Calculated properties

Q: What does DFT-r2SCAN give for CuNaF4 (P2_1/c)?
A: The F p character of the valence band edge is 77 %.